Computed values

We ran r2SCAN on half-Heusler LiAlGe and found that its bulk modulus K is 62 GPa.